At the rev-vdW-DF2 level, an ordered monolayer of the carboxylic acid C5H10O2 (R-COOH → RCOO* + ½ H2, R = butyl) on pristine (110) face of NiAl (molecular coverage 3.46 nm⁻², 2 per periodic cell) (remark: not checked against measurements) shows a SAM formation energy per molecule vs the unfunctionalized surface and gas-phase precursor (negative if exothermic) of -1.75 eV, a ΔE_rxn per unit area (vs uncoated surface + gas, negative if exothermic) of -6.0 eV/nm² and a work function Φ of the uncoated substrate of 4.89 eV. At the optB86b-vdW on r2SCAN geometries level, iron interstitial migration in WSi2 (space group I4/mmm) shows a Fe magnetic moment at the saddle point of 0 μB. At the LAK on r2SCAN geometries level, 4H-SiC:Be (P63mc, [Be] = 3.0×10²¹ cm⁻³, 6.25% of C sites) (neutral impurity under periodic boundary conditions, cubic-like (k) site surrounded by 4 Si, site-symmetry group 3m, cell held at the undoped r2SCAN lattice, without spin-orbit coupling) (remark: not checked against measurements; another form is close in energy, and other methods may prefer it; the valence band edge is ill-defined) shows a calculated mean energy of the 2nd-lowest spin-minority impurity band within the band gap above the VB edge of 1.01 eV, a calculated band bottom of the second-lowest minority spin impurity band in the band gap above the valence band maximum of 0.68 eV, a calculated upper edge of the second-lowest minority-spin in-gap impurity band relative to the VBM of 2.33 eV, a filled fraction of the second-lowest in-gap impurity band (minority spin) of 81 %, a beryllium fraction of the 2nd-lowest minority-spin impurity band in the gap of 30 % and a contribution of the neighbors of Be to the second-lowest minority-spin impurity band in the gap of 33 %. According to binary-encounter-Bethe (BEB) theory on G0W0 levels//ωB97X-D3(BJ), gaseous Ru(C2Me2)(CO)3 (name: (2-butyne)tricarbonylruthenium) (remark: not checked against measurements) has a total ionisation cross section σ_ion for 70 eV electrons of 25.4 Å², a total ionisation cross section σ_ion for 100 eV electrons of 25.1 Å², a total ionisation cross section σ_ion for 200 eV electrons of 20.6 Å², a total ionisation cross section σ_ion for 500 eV electrons of 12.4 Å² and a total ionisation cross section σ_ion for 1000 eV electrons of 7.61 Å². According to PBEsol ΔSCF on r2SCAN+rVV10 geometries, a surface Si atom (bonded to 3 N, and to N of the adsorbate; 0.3 Å below the adsorbate-free surface's top heavy atom) beside intact adsorbed N2H4 on pristine β-Si3N4(0001) (adsorption density 0.67 nm⁻²) (remark: its lab check passed, but had no case like this; the surface is metastable, as it has a lower form) has a Si 2p3/2 core-level binding energy (CLBE, from the surface's pre-adsorption vacuum level, aligned to one measured peak) of 106.74 eV and a Si 2p3/2 chemical shift referenced to the substrate's own Si 2p3/2 line of 0.02 eV. According to HSE06 ΔSCF on r2SCAN+rVV10 geometries, a surface In atom (bonded to 5 O, and to O of the adsorbate; 1.1 Å below the adsorbate-free surface's top heavy atom) beside intact adsorbed MoO2Cl2 on clean (111) facet of bixbyite-structured In2O3 (adsorption density 0.56 nm⁻²) (remark: its lab check passed, but had no case like this; at best metastable, as a reacted form is lower) has an In 3d5/2 chemical shift referenced to the substrate's own In 3d5/2 line of 0.55 eV. At the r2SCAN ΔSCF on r2SCAN+rVV10 geometries level, a surface Zr atom (bonded to 6 O, and to Cl of the adsorbate; 1.3 Å below the adsorbate-free surface's top heavy atom; one of 2 alike) beside intact adsorbed MoOCl4 on clean monoclinic ZrO2(-111) slab (adsorption density 0.75 nm⁻²) (remark: its lab check passed, but had no case like this; partly dissociated, with a bond stretched by over 18%; less sure for a transition metal in a compound) shows a Zr 3d5/2 chemical shift referenced to the substrate's own Zr 3d5/2 line of 0.01 eV, an initial-state contribution to the substrate-referenced zirconium 3d5/2 binding-energy shift of 0.04 eV and a final-state relaxation term in BE(Zr 3d5/2) − BE(substrate Zr 3d5/2) of -0.03 eV. According to harmonic transition-state theory on RPBE//rev-vdW-DF2, the reaction AlCpI* → Al(Cp)* + I* on Al-terminated Ni2Al3(10-11) has a log10 k_fwd (s⁻¹) at 200 °C of 11.6, a log10 k_fwd (s⁻¹) at 300 °C of 11.7, a log10 k_fwd (s⁻¹) at 400 °C of 11.8 and a log10(k_rev/s⁻¹) at 300 °C, per site at unit coverages of 3.5.